Calculated properties

Ir2La6Pt (space group No. 162)
functional: r²SCAN
reflectance at 450 nm: 33 %
reflectance at 550 nm: 48 %
reflectance at 633 nm: 57 %
reflectance at 650 nm: 58 %

B2Ru5Sc2V (space group No. 127)
functional: r²SCAN
reflectance at 450 nm: 55 %
reflectance at 550 nm: 56 %
reflectance at 633 nm: 56 %
reflectance at 650 nm: 55 %

Al2CaCu4Hf (space group No. 187)
functional: r²SCAN
reflectance at 450 nm: 48 %
reflectance at 550 nm: 48 %
reflectance at 633 nm: 50 %
reflectance at 650 nm: 50 %

MnPt4Al3 (space group R-3m)
functional: r²SCAN
reflectance at 450 nm: 40 %
reflectance at 550 nm: 52 %
reflectance at 633 nm: 65 %
reflectance at 650 nm: 67 %